| compound | space group | method | result |
|---|---|---|---|
| rhombohedral SnMgLa2O6 | R-3 | r²SCAN | electron DOS mass 1.59 m₀; electron effective mass in the lightest direction 1.55 m₀; electron effective mass in the heaviest direction 1.87 m₀; interband spacing to the next-higher band at the electron band edge 0.06 eV; hole density-of-states effective mass 8.11 m₀; effective hole mass mh* along the direction of smallest mass 1.41 m₀ |
| Cs2LaF5 | I-4m2 | r²SCAN | mean atomic volume 25.6 Å³ per atom |
| rhombohedral PbSrO2 | R-3m | HSE06 | calculated smallest valence-to-conduction band separation at the same k-point 2.56 eV |
| monoclinic RaTeI | P21/c | r2SCAN+rVV10 | formation energy per atom -1.72 eV per atom |